DFT results

the WSTe/PbI₂ vdW heterojunction was studied in HSE06 with a spin-orbit shift, where its calculated lower sheet's gap equals 2.450 eV and its calculated upper sheet's gap equals 1.649 eV.

Within HSE06, a defect pair of a N atom occupying an O lattice site and a F atom occupying an O lattice site in low quartz (SiO₂) is found to have a binding energy (positive if they attract) (F_O(+1) + N_O(+1) → F_O–N_O(+2)) of -0.70 eV.

A W atom occupying a La lattice site in A-type La₂O₃ (in the growth that favours it most) was studied in r2SCAN with HSE06 band edges (remark: further charges may be stable), where its formation energy with Fermi level in mid gap equals 0.58 eV.

Ti₅Mn₄Ag (space group No. 123) was studied in r²SCAN, where its magnon bandwidth equals 402 meV.

Sc₂Mn₃Ni (space group No. 12) was studied in r2SCAN with spin–orbit coupling, where its orbital moments (spins along [1 0 −0.10], Ni) equals 0.010 μB.

Within r2SCAN+rVV10, LaNi₂(110) on top of Pd₂Si(101̄0) is found to have a work of separation of 2.98 J/m², a shortest distance across of 2.20 Å and a contact potential of -2.30 eV.

Within r²SCAN, ScHf₂Ir₃ (space group No. 123) is found to have a field gradient Vzz (Hf) of -2.45 ×10²¹ V/m².

Hole transport in BaLa₂In₂S₇ (space group No. 55) was studied in r2SCAN with spin–orbit coupling, where its highest power factor over relaxation time (with a coefficient of at least 100 microvolt per K, 300 K) equals 14 ×10¹⁰ W/(m K² s).

Within HSE06, interstitial Pt in amorphous La2Si2O7 (mean over sites) (remark: this method failed its lab check; a learned potential made the glass; only 2 of 6 sites gave a value) is found to have an effective correlation energy U (charge +3) of -1.02 eV.

Within r²SCAN, SrGa₂S₄ (space group No. 97) is found to have a rms displacement along one axis at 298 K (Sr) of 0.117 Å, a rms displacement along one axis at 298 K (Ga) of 0.100 Å and a rms displacement along one axis at 298 K (S) of 0.104 Å.

HfMn3Pt12 (space group P4/mmm) was studied in r2SCAN with spin–orbit coupling, where its magnetic anisotropy constant equals -0.23 MJ/m³ and its magnetic anisotropy energy equals -0.12 meV per magnetic atom.

Within r²SCAN, amorphous Co82B18 (remark: a learned potential made the glass) is found to have a Young's modulus of 151.137 GPa.